Au₄Zn₃In (space group P4/mmm), neutral Zn vacancy (VZn) (site 2 of 3), 32-atom cell by AM05 => electronic DOS in a window of about ±0.4 eV centered on the Fermi energy 0.281 states/eV per atom
Cd₃ZnSe₂Te₂ (space group Pm) by TM => calculated largest gap near EF 0.714 eV, calculated occupied-unoccupied gap 0.714 eV
Sr₄Cu₁₅AgAs₈ (space group Cm) by PBEsol => electronic DOS in a window of about ±0.4 eV centered on the Fermi energy 0.252 states/eV per atom
CoSe (space group P3̄m1), Se-site Te (TeSe), 1 in 18 by r²SCAN+rVV10 => lattice constant a 3.695 Å, cell length c 6.179 Å, average nearest-neighbor distance at the 4-coordinate dopant site 2.444 Å, relative change in volume per atom 1.304 %